Computed values

Calculations on an extra Ge atom in amorphous SiBCN with 8% H (charge +4, Fermi level at mid-gap, mean over cells' lowest sites) with DD-PBE0 on r2SCAN geometries (remark: not checked against measurements; the glass is a bond-switching model; the guest binds to a flaw of the glass in some cells; charge or spin leaves the guest in some cells; the glass settled further in some cells; this method may prefer other sites) yield a solution energy relative to a free germanium atom of 0.86 eV.
With r2SCAN+rVV10//rev-vdW-DF2, we obtain for the reaction AlCpCl* → Al(Cp)* + Cl* on Al/Cu-terminated η2-CuAl(001) (axes b < c < a) (remark: this method puts whole depositions too far uphill) a ΔE$_r$ (each adsorbed species calculated separately) of 0.31 eV.
Calculations on SiH$_3$CH$_3$ adsorbed on the Si-terminated NbSi$_2$(10-12) surface precovered with 13.7 Si atoms/nm² (supercell area of 1.53 nm²) with rev-vdW-DF2 (remark: the layer has a lower arrangement that the search missed) yield a net Bader charge of the adsorbate of -0.04 e, an adsorption-induced work function change of -0.10 eV and an upper end of the adsorbate's harmonic vibrational spectrum of 3023 cm-1.
With rev-vdW-DF2, we obtain for the band of the Si-O stretch of OH bonded to Si (one mode per cell) at the reacting site after the step O-H* + Ru(EtCp)(dmpd) → O-Ru(EtCp)* + Hdmpd (dmpd = 2,4-dimethylpentadienyl) on OH-terminated α-cristobalite SiO$_2$(101) with 4.9 single Si-OH groups per nm² (1.6 nm² surface cell) (remark: the product may have lower forms) an average length of the stretching bonds of 1.642 angstrom.
Calculations on the reaction Si-Si + H2S → Si-SH + H-Si of one molecule with one Si-Si bond in a-Si:H with 10 at.% H (H$_{12}$Si$_{108}$ model) (at one 2.36 Å bond picked as typical, with the attacked Si bonded to 4 Si, and the leaving Si to 4 Si at angles of 88°, 102° and 111° to the bond, with the molecule beside it, before it reacts) with r2SCAN+rVV10 (remark: a learned potential made the glass; other bonds change too) yield a Bader charge on the attacked Si atom of -0.09 e, a leaving Si Bader charge of -0.02 e, a partial charge (Bader) on the molecule's S of -0.23 e and a Bader charge on the transferred H atom of -0.03 e.
With RPBE on rescaled rev-vdW-DF2 geometries, we obtain for outward diffusion of N at the stepped Ir(211) surface (the most weakly bound atom of an adsorbed layer of 5.5 N atoms/nm² (4 per cell), with the others left on the surface, from its most stable site 2.15 to 4.3 Å deep to that up to 2.15 Å deep) (remark: not checked against measurements) an overall activation barrier E$_a$ (not ZPE-corrected) of 1.57 eV.
Calculations on a Ga atom (bonded to 4 O; 3.36 Å from the defect) at an O vacancy with one H 2.3 Å away (charge -1; as H on metal; the missing O was bonded to 1 In, 1 Ga and 1 Zn; the metals nearest to the vacant site are Ga at 1.6 Å, In at 1.8 Å, Zn at 2.6 Å, Zn at 2.9 Å and Ga at 3.4 Å) in amorphous In-Ga-Zn oxide (In:Ga:Zn = 2:1:1) with r2SCAN (remark: such values missed their lab check; a learned potential made the glass; metals trap two of the electrons, and in HSE06 such forms are almost never as stable as charge +1) yield a quadrupole interaction constant C_Q of the ⁷¹Ga nucleus of 17.0 MHz and a quadrupolar asymmetry parameter η$_Q$ of 0.45.
Calculations on La3Cd2As6 (C2/m) (r2SCAN structure, axes b < c < a) with LAK + Boltzmann transport with a constant mean free path (remark: not checked against measurements) yield a transverse ordinary magnetoresistance Δρ/ρ$_0$ (three-axis mean, B × mean free path = 100 T·nm) of 4.7 %, a transverse ordinary magnetoresistance Δρ/ρ$_0$ (three-axis mean, B × mean free path = 1000 T·nm) of 120 %, a longitudinal orbital magnetoresistance Δρ/ρ at Bℓ = 100 T nm, averaged over three axes of 4.2 % and a longitudinal orbital magnetoresistance Δρ/ρ at Bℓ = 1000 T nm, averaged over three axes of 77 %.
Calculations on the Hf PKA in hafnium oxide (baddeleyite structure, monoclinic, a < b < c, β = 99°, O coordination 7, 192 atoms at 0 K, recoil vector about 3° from [-100], angle to nearest bond 46°, passing the O atom 3.4 Å ahead at a distance of 0.9 Å, individual MD run with 46.9 eV given to the struck atom) with r2SCAN molecular dynamics yield a recoil atom displacement after 9.21 fs of 0.65 angstrom, a recoil atom displacement after 12.42 fs of 0.86 angstrom, a recoil atom displacement after 19.13 fs of 1.28 angstrom, a recoil atom displacement after 28.17 fs of 1.82 angstrom, a recoil atom displacement after 40.76 fs of 2.44 angstrom and a recoil atom displacement after 61.93 fs of 3.26 angstrom.
With TASK on r2SCAN geometries, we obtain for InGaZnO4 (R3m) with Te on 11.1% of the In sites (1.4×10²¹ cm⁻³) (crystal with Ga and Zn in separate layers, periodic array of neutral dopants, at the undoped r2SCAN lattice, site symmetry m, no spin-orbit coupling) (remark: not checked against measurements; another form is close in energy, and other methods may prefer it) a Ē(Te p, CB) − E$_{VBM}$ of 5.55 eV, a bottom of the Te p level in the conduction band (above the valence band edge) of 4.73 eV, a Te p level top in the CB, measured from the VBM of 6.37 eV, a Te p level filling (conduction band) of 0.0 % and a share on Te of the Te p level in the conduction band of 34 %.
Calculations on BH$_3$* → BH$_2$* + H* on Mo(110) precovered with 2.7 N(CH$_3$)$_2$/nm² (supercell area of 1.12 nm²) with harmonic transition-state theory on optB88-vdW//rev-vdW-DF2 (remark: the same calculation in rev-vdW-DF2 missed its lab check on clean surfaces' barriers) yield a log10 of the forward rate constant in s⁻¹ at 200 °C of 10.7, a log10 of the forward rate constant in s⁻¹ at 300 °C of 11.3, a log10 of the forward rate constant in s⁻¹ at 400 °C of 11.6 and a base-10 logarithm of the per-site reverse rate constant in s⁻¹ at 300 °C and unit coverages of 8.0.
With r2SCAN, we obtain for an O atom (bonded to 1 In, 1 Ga and 1 Zn; 2.86 Å from the defect) at an O vacancy (charge 0; the missing O was bonded to 2 Ga and 1 Zn; nearest metals Ga at 1.5 Å, Ga at 1.6 Å, Zn at 1.9 Å, Ga at 3.5 Å and Zn at 3.5 Å) in amorphous In-Ga-Zn oxide (In:Ga:Zn = 1:3:2) (remark: such values missed their lab check; a learned potential made the glass) a ¹⁷O C_Q of -3.21 MHz and a quadrupolar asymmetry parameter η$_Q$ of 0.85.
Calculations on Fe diffusion by exchange with a vacancy in tetragonal iridium oxide (No. 136) (Ir-site substitutional–vacancy pair, vacancy also on the Ir site) with PBEsol on r2SCAN geometries (remark: the same calculation in r2SCAN missed its lab check; a saddle isn't fully relaxed; a lower path may be missing) yield an activation energy for diffusion with a frozen-in vacancy concentration of 3.97 eV.
Calculations on gaseous Mo((CH3)3CNH)I3 with PW6B95-D3(BJ)//ωB97X-D3(BJ) (remark: the singlet is spin-contaminated, so the true gap may be twice this) yield a singlet–triplet gap (E$_S$ − E$_T$) of 28.1 kJ/mol.
With r2SCAN, we obtain for an O atom (bonded to 3 In and 1 Zn; 2.78 Å from the defect) at an O vacancy holding one H (charge +1; as H on metal; the missing O was bonded to 3 In; nearest metals In at 2.0 Å, In at 2.3 Å, In at 2.3 Å, Zn at 3.0 Å and In at 3.4 Å) in indium zinc oxide (amorphous, 5 In per 1 Zn) (remark: such values missed their lab check; a learned potential made the glass) a ¹⁷O C_Q of 3.12 MHz and a quadrupolar asymmetry parameter η$_Q$ of 0.41.
Calculations on a free-standing 1.05 nm diameter [110] nanowire of PtAl2 (Fm-3m) (21 atoms per repeat, as Al14Pt7, 300 K, current along the wire) with PBEsol + non-self-consistent spin-orbit coupling on rescaled r2SCAN geometries (remark: not checked against measurements; partly reconstructed from the ideal cut) yield a ballistic conductance for a Fermi level shift of -0.2 eV of 6.16 G₀, a ballistic conductance for a Fermi level shift of -0.1 eV of 6.00 G₀, a ballistic conductance for a Fermi level shift of +0.1 eV of 5.41 G₀ and a ballistic conductance for a Fermi level shift of +0.2 eV of 4.75 G₀.
With HSE06-D3(BJ)//r2SCAN+rVV10, we obtain for the reaction SiH3CH3(g) → SiH2CH3* + H* (dissociative adsorption; SiH2CH3 goes to the P atom and H to the Ge atom) at the two atoms of one dimer (bare Ge and bare P) on bare Ge(001)-2×1 surface (2.56 nm² supercell) (remark: r2SCAN+rVV10 missed its lab check on barriers; its electronic state is in doubt) a transition-state energy relative to the separated reactants of -0.15 eV.
With PBEsol on HSE06 geometries, we obtain for Ge on Zr's site next to N on O's site in monoclinic ZrO2 (P21/c) (charge 0, spin 1/2, on the O site with 3 Zr at a mean 2.09 Å, about C1 symmetry, nucleus: N with 1 Ge at 1.93 Å and 2 Zr at 2.25 to 2.28 Å, part of the defect and with the most spin) (remark: this charge is never the stable one) a ¹⁴N Fermi contact hyperfine constant of 19.2 MHz, a ¹⁴N anisotropic hyperfine constant b (A∥ = a + 2b) of 35.6 MHz, an e²Qq/h (¹⁴N) of 4.91 MHz and a local spin population from Voronoi analysis of 0.827 electrons.
With r2SCAN ΔSCF on r2SCAN+rVV10 geometries, we obtain for an O atom (in CHO2; bonded to C, and to 2 Y of the surface) of reacted HCOOH (split into CHO2 (on Y) and H (on O)) on fluorinated bixbyite Y2O3(111), with 3.1 bridging F per nm² (coverage 0.52 per nm²) (remark: not checked against measurements; other products may be lower) an O 1s binding energy minus that of O bonded to C in gaseous HCOOH of -1.97 eV, an initial-state term of ΔE$_B$(O 1s) relative to O attached to C in HCOOH gas of -0.06 eV and a screening contribution to the O 1s binding energy shift with respect to O bound to C in gaseous HCOOH of -1.91 eV.
With DD-PBE0 on HSE06 geometries, we obtain for Re on Ti's site in tetragonal SrTiO3 (I4/mcm) (charge +2, spin 1/2, about C1 symmetry, nucleus: Re with 6 O at 1.84 to 1.96 Å, part of the defect and with the most spin) (remark: transition-metal guests' couplings missed their lab check; some of the distortion may be the host's own; the orbital term is left out, and may be large) an anisotropic ¹⁸⁷Re hyperfine constant b (A∥ = a + 2b) of -220 MHz.
Calculations on Tc on Ga's site in wurtzite GaN (P63mc) (charge +1, spin 1/2, about Cs symmetry, nucleus: Ga with 4 N at 1.94 to 1.98 Å, 3.26 Å from the atom with the most spin) with PBEsol on HSE06 geometries yield a C$_Q$(⁶⁹Ga) of 11.6 MHz and a local spin population from Voronoi analysis of 0.009 electrons.
Calculations on substitutional Hg on the Ge site (HgGe) in tetragonal germanium dioxide (charge +1, spin 1/2, about D2h symmetry, nucleus: Ge with 6 O at 1.83 to 1.91 Å, 3.5 Å from the atom with the most spin, mean of 4 alike) with PBEsol on HSE06 geometries (remark: the isotropic part lacks core polarization) yield an a$_{iso}$(⁷³Ge) of -0.03 MHz and a ⁷³Ge dipolar hyperfine constant T (A∥ = a$_{iso}$ + 2T) of -0.37 MHz.
Calculations on an O atom (bonded to 3 Ga; 2.76 Å from the defect) at interstitial H (charge +1; as a hydroxyl; nearest metals Ga at 2.4 Å, Ga at 2.6 Å, In at 2.7 Å, Ga at 2.8 Å and Ga at 3.0 Å) in amorphous phase of In-Ga-Zn-O with 2:3:1 cation stoichiometry with HSE06 on r2SCAN geometries (remark: such values missed their lab check; a learned potential made the glass) yield a ¹⁷O C_Q of 4.99 MHz.
Calculations on the aqueous cleavage of the Sn-O bond of Sn(OH)3-OZn(OH)(H2O)2 (a cluster model of an oxide of In, Ga, Zn or Sn, such as IGZO or ITO) by oxalic acid (3 added explicit waters, c(etchant) = 1 mol/L, via initial addition of the new group to the metal) with PBE0-D3(BJ)/SMD//B3LYP-D4 (remark: this method missed its lab check; the metal has fewer neighbors than in many solids, so may react far more easily than its film; the metal may hold too few waters; ωB97M-V's barriers on metals are below measured ones; forms with a further bridge, which can be much lower, were left out) yield an overall free-energy barrier ΔG‡ (25 °C, largest climb from the reactants or any earlier minimum) of 84.7 kJ/mol and a log10 of the per-bond transition state theory rate in s⁻¹ at 25 °C in 1 M etchant of -2.0.